Simulation summary

ordered AlTa0.5Nb0.5O4 (Imm2, no. 44)
functional: PBEsol0+SOC
calculated band gap: 4.70 eV

Hg2Be4S3Se3 (P3m1)
functional: HISS+SOC
volume: 19.0 Å³/atom